Simulation summary

PrAg16Ga8Al7Se32 (P1, no. 1) by HSEsol (remark: 4f levels left out) → calculated electronic band gap 1.78 eV
NdCrB4 (Pbam, no. 55) by r2SCAN (remark: 4f levels left out) → calculated electronic band gap 0.00 eV
K2(NO2)(NO3) (P21/m) by r2SCAN → calculated electronic band gap 3.03 eV
SrPt3O6 (Cmmm, no. 65) by HSE06 → calculated electronic band gap 0.95 eV
BaCe2ZrN4 (Cmmm, no. 65) by r2SCAN → calculated electronic band gap 0.00 eV
rock-salt GaN by HSE06 → calculated electronic band gap 1.90 eV [measured: GaN (wurtzite, P63mc): band gap 3.39 eV (298 K)]
Na3CuNb4O12 (R-3, no. 148) by HSE06 → calculated electronic band gap 2.62 eV
Mg4CdTe5 (I4/m, no. 87) by HSE06+D3 → calculated electronic band gap 0.63 eV
Hf5TiC6 (P-3m1, no. 164) by r2SCAN → calculated electronic band gap 0.00 eV
Mg3Mn(BF4)8 (C2/m, no. 12) by HSE06 → calculated electronic band gap 7.47 eV
W12Po2Se11S11 (P3, no. 143) by HSE06 → calculated electronic band gap 1.00 eV
BaIrSi (Cmce, no. 64) by PBEsol → calculated electronic band gap 0.00 eV
Cs2PbHf2O6 (P2_1, no. 4) by r2SCAN → calculated electronic band gap 3.18 eV
Cr3TiS6 (P-31c, no. 163) by HSE06 → calculated electronic band gap 1.66 eV
YMn2Ge2 (I4/mmm, no. 139) by r2SCAN → calculated electronic band gap 0.00 eV
BeAl2Ge2O8 (I4_1/acd, no. 142) by HSE06 → calculated electronic band gap 5.61 eV